Simulation summary

Within r2SCAN, sodium diselenide [P6_3/mmc] is found to have a volume of 25.1 Å³/atom.
Within r2SCANh, YBiO3 [R3c] is found to have an optical permittivity ε_opt of 4.53, a lowest zone-centre optical mode frequency of 77 1/cm and a highest Γ-point phonon frequency including LO–TO splitting of 625 1/cm.
Pb3TiO5 [Pmm2] was studied in a fit to the RPA's screening (on r2SCAN's bands), where its inverse screening length equals 1.31 Å⁻¹.
Within vdW-DF-cx, Ba2Zn [I4/mmm] is found to have a net magnetization of 0.00 Bohr magnetons per atom.
Within derived from AMSET without the carriers' screening of phonons (r2SCAN's bands fitted to HSE06's, with spin-orbit coupling), and from the phonons' Boltzmann equation (r2SCAN+rVV10), K2TeSe3 [P2_1/c] is found to have a peak n-type ZT at 900 K with the lattice thermal conductivity scaled from 300 K of 0.903.
Within HSE06, BaYCuS3 [Cmcm] is found to have a computed smallest direct band-gap energy E_g,dir of 2.36 eV.
AgCd2AlTe4 [I-4] was studied in r2SCAN+rVV10, where its crystal density equals 5.58 g cm⁻³, its formation energy ΔE_cp relative to the most competing phases equals 5 meV atom⁻¹ and its cohesion energy equals 2.90 eV per atom.
Within HSE06, RbTlSiS3 [C2/m] is found to have a computed bandgap energy of 3.13 eV.